formula	symmetry	system	method	result
KMnS₂	C2/c	-	PBE	cell length a 7.116 Å; unit-cell parameter b 11.50 Å; cell length c 5.242 Å; mass per unit volume 2.640 g/cm³; average nearest-neighbor distance 2.470 Å; ∠(a, c) of the conventional cell 111.9 °
Sc2TaNbO8	P2	+2.4% uniaxial strain along [100]	PBEsol	E_strained − E_unstrained 3.185 meV per atom; σ (uniaxial, tension positive) 3.900 GPa
GeSc2Te4	I-4m2	-	PBE	volume 29 Å3/atom
SnGe	Cm	-	r2SCAN	cell length a 22.62 Å; unit-cell parameter b 4.340 Å; cell length c 7.502 Å; mass per unit volume 5.482 g/cm³; average nearest-neighbor distance 2.603 Å; ∠(a, c) of the conventional cell 109.3 °